DFT results

[DFT-HSE06] SiGe in C2: calculated bandgap energy = 1.05 eV; vs measured: Si0.5Ge0.5 (alloy, amorphous): optical gap = 1.45 eV (film, hydrogenated a-Si,Ge:H, about 50 at.% Ge, glow discharge, Tauc plot)
[DFT-PBEsol] Ni2Sn3(0001) surface in P6_3/mmc, 18.5 Å film: calculated bandgap energy = 0.00 eV
[DFT-PBEsol] Ga3N2P(11-20) surface in P3m1, 10.2 Å film: calculated bandgap energy = 0.21 eV
[DFT-PBEsol] Ti3CoZn2(110) surface in P4/mmm, 8.5 Å film: calculated bandgap energy = 0.00 eV
[DFT-HSE06] YRhZn(10-10) surface in P-62m, 12.2 Å film: calculated bandgap energy = 0.00 eV
[DFT (LDA)] TiCoSi4(11-20) surface in R-3m, 9.0 Å film: calculated bandgap energy = 0.00 eV
[HSEsol] BaLaS2F(100) surface in P4/nmm, 4.2 Å film: calculated bandgap energy = 3.00 eV
[PBEsol+DMFT] TiAgAl2(110) surface in P4mm, 4.2 Å film: calculated bandgap energy = 0.00 eV